DFT results

Within r2SCAN with HSE06 band edges, a S vacancy (V_{S}) in arsenopyrite-type RuSbS (remark: further charges may be stable) is found to have a photoluminescence linewidth at room temperature for recombination of a valence-band hole with the defect in charge state -2 of 0.20 eV.
A self-trapped hole (STH) in tetragonal Rb3PdH5 [P4/mbm, no. 127] was studied in r2SCAN meta-GGA, where its E_trap equals 0.24 eV, its level position above the VBM equals 1.04 eV and its energy cost of the lattice distortion equals 0.80 eV.
Within r2SCAN meta-GGA, Ba on Hf's site next to S on O's site in monoclinic HfO2 [P21/c] (remark: the host may rearrange around Ba_Hf(0)) is found to have an E_bind (> 0 is attractive) for Ba_{Hf}^0 + S_{O}^2+ → (Ba_{Hf}-S_{O})^2+ of 3.58 eV.
Within CCSD(T) embedded in RPA+, Co diffusing interstitially in In2O3 (bixbyite, charge state +2, unpaired electrons: 3) (remark: this method missed its lab check) is found to have a ΔEm for three-dimensional migration of 0.87 eV.